DFT results

ordered Y2In0.5Ga1.5Se (Pm)
functional: MS1
remark: doubtful: it includes the strain energy of another functional's geometry
mixing energy relative to Y2Ga2Se and Y2In2Se in the R-3m structure: 12.35 meV/atom